DFT results

crystal	symmetry	method	volume per atom [A^3/atom]
Zr4ScN5	I4/m, no. 87	r²SCAN	11.9